Formula	System	Functional	Remark	log10 of the first-order rate constant for reaction of the adsorbed species, in s⁻¹, at 400 °C
OH-terminated amorphous SiO2 (4.1 OH nm⁻²)	reaction O-H* + MoCl5 → O-MoCl4* + HCl at a full inhibitor layer of (3-aminopropyl)triethoxysilane (bound by APTES + H* → SiC7H18NO2* + C2H6O; 1.4 per nm²), A = 1.45 nm², P = 10 Pa	transition-state theory on HSE06-D3(BJ)//r2SCAN+rVV10	not checked against measurements; an unconfirmed saddle; one patch of a glass that a learned potential made; the slab has a lower form; with estimated vibrations	5.4